Computed values

the reaction H2* → 2 H* on Ru(0001) precovered with 1.3 dmbd per nm² (1.59 nm² cell, dmbd: 2,3-dimethylbutadiene) was studied in optB88-vdW//rev-vdW-DF2 (remark: not checked against measurements), where its surface reaction energy ΔE, each adsorbate in its own cell equals -0.53 eV.

The reaction [C2H3O2]* + MoO2Cl2 → Cl* + [C2H3O2]MoO2Cl* at a full inhibitor layer of acetic acid (bound by AcOH + OH* → C2H3O2* + H2O; 3.9 per nm²), less one molecule per cell, on a-Ta2O5 with an OH site density of 4.7 sites/nm² (slab cell with a surface area of 1.27 nm²) was studied in r2SCAN+rVV10 (remark: not checked against measurements; one patch of a glass that a learned potential made; the slab has a lower form), where its apparent activation energy relative to the separated reactants equals -1.09 eV and its E_TS − E_IS, with the adsorbed state as initial state (IS) equals 0.74 eV.

An N atom (in C8H20HfN2; bonded to 2 C and Hf, and to Hf of the surface) of the adsorbed product of the step O-H* + O-Hf(NEt2)3* → (O)2Hf(NEt2)2* + HNEt2 (earlier: Hf(NEt2)4 binds at O-H and loses NEt2 as HNEt2) on hydroxylated monoclinic HfO2 (-111) facet with 2.3 terminal OH and 2.3 μ-OH groups per nm² (surface coverage 0.76 nm⁻²) was studied in PBEsol ΔSCF on r2SCAN+rVV10 geometries (remark: its lab check passed, but had no case like this; the product may have lower forms), where its binding energy E_b of the nitrogen 1s level with respect to the vacuum level of the surface without adsorbates (calibrated to one measured line) equals 402.85 eV.

Within ωB97M-V//ωB97X-D3(BJ), the gas-phase ion-pair formation e⁻ + LaCl3(NCMe) → LaCl3⁻ + MeCN⁺ + e⁻ (NCMe: acetonitrile) (remark: not checked against measurements) is found to have a 0 K thermochemical threshold energy of 11.66 eV.

An O atom (bonded to 2 In, 1 Ga and 1 Zn; 3.84 Å from the defect) at an O vacancy (charge 0; the missing O was bonded to 1 In and 3 Zn; nearest metals In at 1.7 Å, Zn at 2.0 Å, Zn at 2.3 Å, Zn at 2.5 Å and Zn at 3.4 Å) in amorphous oxide with a metal composition of In:Ga:Zn = 3:1:2 was studied in DFT-r2SCAN (remark: such values missed their lab check; a learned potential made the glass; it may ionize in a larger cell), where its nuclear quadrupole coupling constant C_Q of ¹⁷O equals 3.10 MHz and its EFG asymmetry parameter η equals 0.29.

Within a collision-limit estimate on r2SCAN-D4//PBE0-D3(BJ), the gas-phase reaction TaEtCl4 → TaEtCl3 + Cl (remark: not checked against measurements) is found to have an upper bound on log10(k∞/s⁻¹) at 200 °C of -25.0, an upper bound on log10(k∞/s⁻¹) at 300 °C of -17.6 and an upper bound on log10(k∞/s⁻¹) at 400 °C of -12.4.

the gas-phase dissociative ionization e⁻ + BBr3(NCMe) → BBr2(NCMe)⁺ + Br + 2 e⁻ (NCMe: acetonitrile) was studied in B2GP-PLYP-D3(BJ)//ωB97X-D3(BJ) (remark: not checked against measurements), where its 0 K thermochemical threshold energy equals 9.24 eV.

A vacancy of Ga next to interstitial H in zinc-blende GaAs in F-43m (charge 0, spin 1, about Cs symmetry, nucleus: As with 3 Ga at 2.44 to 2.47 Å, 3.68 Å from the atom with the most spin) was studied in DFT-HSE06 (remark: the ground state is unsure; the isotropic part lacks core polarization; in a test radical the isotropic part was over 25% off the all-electron value), where its ⁷⁵As isotropic hyperfine coupling constant a_iso equals 220 MHz and its ⁷⁵As dipolar hyperfine coupling A_dip (A∥ = A_iso + 2A_dip) equals 39.9 MHz.